DFT results

Task: estimate the r2SCAN molecular dynamics result for one impact of a neutral 35 eV Ar atom on Br-terminated Si(100)-(2×1) (one Br per dimer atom) (incident along the normal, aimed at a point 0.1 Å from the highest atom, which is Br, on a line that passes 0.10 Å from Br 2.1 Å above the top and 0.70 Å from Si at the top, slab at 0 K, depths below the host's highest atom, negative above it) (remark: one trajectory, not a mean).
Answer: depth of the impinging particle after 1 fs of simulation time -5.97 Å, depth of the impinging particle after 6 fs of simulation time -5.32 Å, depth of the impinging particle after 11 fs of simulation time -4.67 Å, depth of the impinging particle after 16.2 fs of simulation time -4.03 Å, depth of the impinging particle after 23.7 fs of simulation time -3.39 Å and depth of the impinging particle after 26.3 fs of simulation time -3.37 Å